Computed values

We ran r2SCAN on interstitial Co in Zn4SeS3 in P-43m (an ordered alloy) and found that its QTAIM charge of the Co atom with the defect in the +2 charge state is 0.85 e, its QTAIM charge of the Co atom with the defect in the +1 charge state is 0.58 e and its QTAIM charge of the Co atom with the defect in the 0 charge state is 0.26 e.